First-principles data

compound & case & method & remark & result \\
\hline
rhombohedral NiS(02$\bar{2}$1) contact to SiO$_2$(100) [P4$_1$2$_1$2] & - & r2SCAN+rVV10 with HSE06 band edges & this method failed a lab check: a barrier's change between two metals on one substrate & n-type SBH 4.16 eV; p-type SBH 3.40 eV \\
Zr$_2$Ag/β-Ga$_2$O$_3$(001) interface & - & r2SCAN with HSE06 band edges & this method failed its lab check & n-type SBH -0.01 eV; p-type SBH 4.19 eV \\
ML α-In$_2$Se$_3$ (tetrahedral In down) contacted by Au(110) & - & r2SCAN+rVV10 with HSE06 band edges & this method failed a lab check: a barrier's change between two contacts, against spectra & n-type SBH 0.317 eV; p-type SBH 1.221 eV \\
monolayer MoSe2 on Pt(110) & - & r2SCAN+rVV10 with HSE06 band edges & this method failed a lab check: a barrier's change between two contacts, against spectra & n-type SBH 0.933 eV; p-type SBH 0.872 eV \\
S-for-N substitution at the TiN(111)/GaN(10$\bar{1}$0) interface & 3.03×10¹⁴ per cm² & r2SCAN meta-GGA & a lone dopant may differ; an idealized interface; this method failed its lab check on Si and Ge & electron Schottky barrier height 0.05 eV; p-type SBH 2.30 eV \\
TiSi(101)/Si(001) contact with Se dopant atoms on interfacial Si sites & 1.69×10¹⁴ per cm² & HSE06 hybrid DFT & a nearly equal site gives another shift; an idealized interface; the same calculation in r2SCAN failed its lab check & electron Schottky barrier height 0.59 eV; p-type SBH 0.57 eV \\
Na/N-terminated diamond(110) interface & - & r2SCAN with HSE06 band edges & this method failed its lab check & n-type SBH 2.86 eV; p-type SBH 2.44 eV \\
cubic TiRu(110) contact to trigonal SiO$_2$(10$\bar{1}$0) & - & r2SCAN+rVV10 with HSE06 band edges & this method failed a lab check: a barrier's change between two metals on one substrate & n-type SBH 3.17 eV; p-type SBH 4.69 eV \\